First-principles data

When C₁₀H₈N₂ (space group P2₁/c, No. 14) (under an applied pressure of 4.5 GPa) is calculated with HSE06+D3, the calculated band gap is 3.8 eV.

We ran PBEsol on intermetallic IrNi₃Cu₃ (space group I4mm, No. 107) and found that its calculated band gap is 0.0 eV.

We ran PBEsol on MgTiO3 (space group P4mm) and found that its calculated band gap is 2.8 eV. As measured, MgTiO3 (geikielite, R-3) has a band gap of 3.7 eV.

When CsCl-type barium monosulfide (under an applied pressure of 3 GPa) is calculated with HSE06, the calculated band gap is 2.4 eV. Experimentally, BaS (rock salt, Fm-3m) at ambient pressure has a band gap of 3.8 eV.